ScVO3 (space group P63mc) by r²SCAN+U+rVV10 (remark: the magnetic order is undecided) => total magnetic moment per atom 0.4 μ_B/atom
Tl3TaO4 (space group P21) by HSE06 => total magnetic moment per atom 0.0 μ_B/atom